First-principles data

Q: What does PBEsol give for NaPbSb in P63mc?
A: The single-crystal elastic constant C44 is 13.70 GPa, the Poisson's ratio νH in the Hill approximation is 0.325, the isotropic aggregate VP is 2.299 km s⁻¹, the transverse sound velocity vt of the polycrystalline aggregate is 1.171 km s⁻¹ and the elastic Debye temperature θD is 123.5 K.